Computed values

Crystal & Symmetry & System & Method & Remark & Isotropic hyperfine parameter a for ²⁷Al [MHz] & Axial hyperfine coupling constant b of ²⁷Al with A∥ = a + 2b [MHz] \\
\hline
theta-Al2O3 & C2/m & interstitial H, charge 0, spin 1/2, about Cs symmetry, nucleus: Al with 6 O at 1.83 to 2.01 Å, 4.29 Å from the atom with the most spin & PBEsol on HSE06 geometries & this charge is never the stable one; the isotropic part lacks core polarization & 24.2 & 1.55 \\
AlN & - & As substitutional on N (As_{N}), charge +2, spin 1, about Cs symmetry, nucleus: Al with 4 N at 1.85 to 2.15 Å, 1 As at 2.49 Å and 3 Al at 2.62 Å, 2.49 Å from the atom with the most spin & r²SCAN on HSE06 geometries & the isotropic part lacks core polarization & -17.8 & 1.94 \\